AM05 run on InBiO₄ (P2/c) finished: calculated widest gap near the Fermi level = 1.327 eV, calculated gap between filled and empty levels = 0.000 eV